DFT results

[r2SCAN] tetragonal BaOs2P2 [I4/mmm]: net magnetic moment μ = 0.00 μB/atom